MnPaBr₆ (R3̄) / r2SCAN+U+rVV10 / average Bader volume of Mn: 12.3 Å^3 / average Bader volume of Pa: 20.9 Å^3 / average Bader volume of Br: 35.7 Å^3
Rb₂TlMoCl₆ (P2₁/m) / r2SCAN+U+rVV10 / average Bader volume of Rb: 28.4 Å^3 / average Bader volume of Tl: 31.3 Å^3 / average Bader volume of Mo: 14.0 Å^3 / average Bader volume of Cl: 31.1 Å^3
Fe8Ir (I4/mmm) / r²SCAN / average Bader volume of Fe: 11.5 Å^3 / average Bader volume of Ir: 18.0 Å^3
MgHgSi₂As₄ (I4̄) / r²SCAN / average Bader volume of Mg: 7.2 Å^3 / average Bader volume of Hg: 27.2 Å^3 / average Bader volume of Si: 13.6 Å^3 / average Bader volume of As: 31.9 Å^3
Y2Si3 (Imm2) / r²SCAN / average Bader volume of Y: 16.4 Å^3 / average Bader volume of Si: 24.9 Å^3
MoCrGa (I4mm) / r²SCAN / average Bader volume of Mo: 16.6 Å^3 / average Bader volume of Cr: 11.6 Å^3 / average Bader volume of Ga: 14.6 Å^3
Li₂HfS₃ (C2/m) / r²SCAN / average Bader volume of Li: 3.7 Å^3 / average Bader volume of Hf: 12.0 Å^3 / average Bader volume of S: 29.1 Å^3
Y₂Ni₃PtP₄ (P4̄m2) / r²SCAN / average Bader volume of Y: 14.1 Å^3 / average Bader volume of Ni: 11.9 Å^3 / average Bader volume of Pt: 19.1 Å^3 / average Bader volume of P: 16.4 Å^3
KTaV₂O₈ (Pnma) / r²SCAN / average Bader volume of K: 20.9 Å^3 / average Bader volume of Ta: 9.0 Å^3 / average Bader volume of V: 7.6 Å^3 / average Bader volume of O: 16.7 Å^3
Y₃ScAg₄ (P4/mmm) / r²SCAN / average Bader volume of Y: 17.1 Å^3 / average Bader volume of Sc: 12.5 Å^3 / average Bader volume of Ag: 29.7 Å^3
Ba₂N₂I (C2/c) / r2SCAN+rVV10 / average Bader volume of Ba: 27.5 Å^3 / average Bader volume of N: 15.7 Å^3 / average Bader volume of I: 47.3 Å^3
Ca₂CoSbO₆ (P2₁/c) / r2SCAN+U / average Bader volume of Ca: 11.3 Å^3 / average Bader volume of Co: 7.6 Å^3 / average Bader volume of Sb: 8.8 Å^3 / average Bader volume of O: 12.8 Å^3